Formula  Case  Functional  Remark  Result
Si_Zn + H near the interface of amorphous HfO2 on amorphous InGaZn4O7  within non-crystalline InGaZn4O7, 2.3 Å from interface no. 1  DFT-r2SCAN  one site in one model; not checked against measurements  reaction energy of passivation with H2 as the atomic reservoir, E_F at midgap of amorphous InGaZn4O7 (negative if exothermic) -1.04 eV
W on Ga's site with added H near the interface of amorphous SiO2 on amorphous InGaZnO4 (model 2)  4.0 Å into the amorphous InGaZnO4 from interface 1  DFT-r2SCAN  one site in one model; includes a wider rearrangement of the stack; an unsure charge correction; not checked against measurements  reaction energy of passivation with H2 as the atomic reservoir, E_F at midgap of amorphous InGaZnO4 (negative if exothermic) -0.81 eV
an O dangling bond (backed by one Si) with added H near the interface of SiO2 on Si0.75Ge0.25(110) strained to Si  5.8 Å into the amorphous SiO2 from interface 1  DFT-HSE06  one site in one model; a lower structure may be missing; this method missed its lab check  ΔE_rxn for passivation at E_F = (E_C + E_V)/2 of Si0.75Ge0.25 (molecular H2 reservoir, negative = exothermic) -2.06 eV
complex of one oxygen vacancy and 2 hydrogen atoms near the a-Al2O3/a-InGaZnO4 interface  within non-crystalline InGaZnO4, 2.5 Å from interface no. 2  HISS  one site in one model; a nearby site is lower; a lower state of another sort isn't counted; a lower structure may be missing; the passivant doesn't stay bonded at the defect; includes a wider rearrangement of the stack; an unsure charge correction; not checked against measurements  reaction energy of passivation with H2 as the atomic reservoir, E_F at midgap of amorphous InGaZnO4 (negative if exothermic) -3.74 eV
Sn on Zn's site with added H near the interface of amorphous Al2O3 on amorphous InGaZn4O7  6.8 Å into the amorphous InGaZn4O7 from interface 1  DFT-HSE06  one site in one model; not checked against measurements  reaction energy of passivation with H2 as the atomic reservoir, E_F at midgap of amorphous InGaZn4O7 (negative if exothermic) -1.22 eV
an As dangling bond (backed by one Al, one Ga and one In) with added H near the interface of Al2O3 on As-terminated In0.5Ga0.5As(001)  0.8 Å into the In0.5Ga0.5As from interface 2, the lower As-terminated (001) face of In0.5Ga0.5As against Al2O3  DFT-r2SCAN  one site in one model; the defect moves or rebonds away from this site; a lower structure may be missing; not checked against measurements  ΔE_rxn for passivation at E_F = (E_C + E_V)/2 of In0.5Ga0.5As (molecular H2 reservoir, negative = exothermic) -0.17 eV
complex of one indium vacancy and 3 hydrogen atoms near the a-Al2O3/a-In3GaZn2O8 interface  within non-crystalline In3GaZn2O8, 2.3 Å from interface no. 1  DFT-r2SCAN  one site in one model; not checked against measurements  reaction energy of passivation with H2 as the atomic reservoir, E_F at midgap of amorphous In3GaZn2O8 (negative if exothermic) -6.58 eV